First-principles data

HISS predicts that a C dangling bond (backed by three Si, a C adatom over a second-layer C) with added OH near the interface of SiO2 on the polar faces of 4H-SiC (0.4 Å into the amorphous SiO2 from interface 1, the Si face, (0001), of 4H-SiC against SiO2) (remark: one site in one model; a metastable level in HSE06; a lower structure may be missing; the defect moves or rebonds away from this site; its depth differs with its charge; the same calculation in HSE06 missed its lab check) has an E<sub>t</sub> − E<sub>v</sub> (+2/+1), 4H-SiC of 1.27 eV and an E<sub>t</sub> − E<sub>v</sub> (+1/0), 4H-SiC of 0.92 eV.